## Cd2FeSbO6 [R3], (0001) surface
DFT-r2SCAN results
surface energy: 0.74 J/m2

## MnPd3Ge2 [Pnma], (001) surface
DFT-r2SCAN results
surface energy: 1.35 J/m2

## Ni5Ru2 [C2/c], (221) surface
DFT-r2SCAN results
surface energy: 2.36 J/m2

## InY$_{3}$Se$_{6}$ [Cmc2$_{1}$, No. 36], (110) surface
r2SCAN+rVV10 results
surface energy: 0.61 J/m2

## Co$_{8}$Zr$_{3}$Mg [R3m, No. 160], (10$\bar{1}$4) surface
DFT-r2SCAN results
surface energy: 2.28 J/m2

## La5Hg2 [C2/c], (11-1) surface
DFT-r2SCAN results
surface energy: 0.86 J/m2

## MoAg$_{2}$O$_{4}$ [Fd$\bar{3}$m, No. 227], (310) surface
DFT-r2SCAN results
surface energy: 0.47 J/m2

## ordered In$_{0.5}$Al$_{0.5}$Se [I4/mcm, No. 140], (110) surface
DFT-r2SCAN results
surface energy: 0.10 J/m2